1. clean TiN(100) slab, surface Ti atom (bonded to 5 N, and to Se of the adsorbate; 0.1 Å below the adsorbate-free surface's top heavy atom) beside intact adsorbed H2Se, areal coverage of 0.86 per square nanometer: PBEsol ΔSCF on r2SCAN+rVV10 geometries (remark: its lab check passed, but had no case like this) titanium 2p3/2 core-electron binding energy shift (ΔCEBE) from the same level in the substrate 0.04 eV